Computed values

Crystal & Space group & Method & Calculated band gap [eV] \\
\hline
K$_4$MgSi$_2$Se$_2$ & P-42m & r²SCAN+rVV10 & 0.96 \\